Computed values

- ordered In0.2Ga0.8N (I-4, No. 82), compare: mixture: PBEsol against the same mixture relaxed again energy in PBEsol above the mixture of its competing phases 26 meV per atom
- AgNi2TeO6 (P1): r²SCAN+U density 6.59 g/cm³, energy above competing phases 44 meV/atom
- Zn6GaAlSb4Te5 (P21, No. 4), gap: HSE06, wavelength: 1550, height: 310: MPB, on r²SCAN+rVV10 with the gap of HSE06 least pitch of two waveguides at 1550 nm 1150 nm
- Sr2Mn2BiSbH2 (P4mm, No. 99): HSE06 energy of formation -0.68 eV/atom
- SnBi6Sb2Se (Imm2, No. 44): r²SCAN+rVV10 calculated band gap 0.00 eV
- AlRhO3 (aluminum rhodium oxide) (R3c, No. 161): r²SCAN energy of formation -2.07 eV/atom
- Mg3Ga3N5 (magnesium gallium nitride) (P2/m, No. 10): DD-RSH-CAM with spin-orbit coupling calculated band gap 2.87 eV
- CaCuO2 (Cmcm): r²SCAN+U+rVV10 largest atomic moment 0.59 μB, magnetisation 0.00 T, lead of parallel spins over the best other order -154 meV per magnetic atom; vs experiment: CaCuO2 (P4/mmm): ordered moment = 0.51 μB (for Cu)